DFT results

compound	symmetry	system	functional	remark	result	measured
ZrSiC2	R3m, #160	uniaxial [0001] strain of +2.25%	LDA	-	cell volume per atom 13 Å³ per atom	-
GaAl4As5	R3m, #160	-	GGA-PBE	-	conduction-band effective mass 0.08 m₀	-
Ti6InAlC2	P4/mmm, #123	-	GGA-PBEsol	-	enthalpy of formation -0.6 eV/atom	-
MnTiO3	Imma	-	PBEsol+U	not the ground state	highest spin magnetic moment among all atomic sites 4.606 μB	MnTiO3 (trigonal, R-3): ordered moment 4.55 μB (for Mn, 4.2 K)
CaMgPt6O8	Pm-3, #200	-	MACE-MPA-0 (machine-learned potential)	without LO-TO splitting	maximum zone-center phonon frequency (no LO-TO splitting) 525 cm^-1	-
VOBr	-	2D sheet, uniaxially strained by +1% along a shortest lattice vector	GGA-PBE	-	density of states N(E) averaged over approximately E_F ± 0.2 eV 0.784 states/eV per atom; near-E_F spin polarization 100 %; highest spin magnetic moment among all atomic sites 1.892 μB; strain energy 0.475 meV per atom; σ_2D (uniaxial, tensile positive) 0.940 N/m	-
Pd2TeSeS2	-	2D sheet, +2% in-plane biaxial strain	PBE0@PBE	doubtful	CBM depth below vacuum 4.0 eV	-
Ni2AsSb	P-6m2, #187	+3% [11-20] uniaxial strain, lateral dimensions fixed	r²SCAN	-	density of states N(E) averaged over approximately E_F ± 0.2 eV 0.513 states/eV per atom; mean carrier speed at the Fermi energy 5.909 10⁵ m/s; strain energy 8.824 meV per atom; tension-positive uniaxial stress 5.679 GPa	-
Gd2CuS4	I4/mmm, #139	-	GGA-PBEsol	-	calculated E_gap 0.0 eV	-
Gd2MnCoPb2	P-4m2, #115	-	GGA-PBEsol	-	DOS at E_F 0.791 states/eV per atom; near-E_F spin polarization 16.68 %; highest spin magnetic moment among all atomic sites 6.966 μB	-
VNF	Cmmm, #65	-	r2SCAN+D3(BJ)	not the ground state	density of states N(E) averaged over approximately E_F ± 0.2 eV 0.132 states/eV per atom; near-E_F spin polarization 100 %; highest spin magnetic moment among all atomic sites 1.191 μB	-
ilmenite-type MnSnO3	R-3	-2.25% biaxial strain in the (0001) plane	r²SCAN	-	net magnetization 0.0 μ_B/atom	-
L12 LuAl3	-	-	GGA-PBE	-	cell volume per atom 18 Å³ per atom	-
V2Se8I	I422, #97	uniaxial [110] strain of +0.75%	GGA-PBE	doubtful: the gap is so narrow that the bands may be crossed or inverted	calculated E_gap 0.1 eV	-
MoReSe4	P-6m2, #187	-	PBE+D3(BJ)	-	cell volume per atom 19 Å³ per atom	-
FeLiOS	P4/nmm, #129	-	r²SCAN	not the ground state; doubtful: it includes the strain energy of another functional's geometry	enthalpy of formation -1.0 eV/atom	-